Computed values

We ran r2SCAN on F diffusion along the Σ9 (221)[1-10] symmetric tilt grain boundary in bcc W (remark: this method missed its lab check; may depend on the cell's width) and found that its F–V pair migration energy along [1-10] (W sites) is 1.49 eV, its F–V pair migration energy along [11-4] (W sites) is 2.22 eV, its F interstitial migration barrier along [1-10] is 1.44 eV and its F interstitial migration barrier along [11-4] is 1.70 eV.